clean (111) surface of rhodium, band of the in-plane vibration of H bonded to three Rh (the higher in wavenumber of 2 such; one mode per cell) at the reacting site after the step N2H4 → NHNH2* + H* (N2H4 dissociates at a bond to H), cell area 1.0 nm²; DFT (PBEsol) (remark: such values missed their lab check in r2SCAN+rVV10; the product may have lower forms); harmonic wavenumber 822 cm-1
reaction AlCl* → Al* + Cl* on Al/Rh-terminated RhAl(110) precovered with 5.9 Cl per nm², surface cell area 1.01 nm²; harmonic transition-state theory on optB88-vdW//rev-vdW-DF2 (remark: the same calculation in rev-vdW-DF2 missed its lab check on clean surfaces' barriers; an adsorbed state may be short-lived; only an estimate, as no saddle converged); log10 of the forward rate constant in s⁻¹ (200 °C) -2.4; log10 of the forward rate constant in s⁻¹ (300 °C) 0.2; log10 of the forward rate constant in s⁻¹ (400 °C) 2.0; log10 of the backward rate constant in s⁻¹ (300 °C, per site at unit coverages) 12.1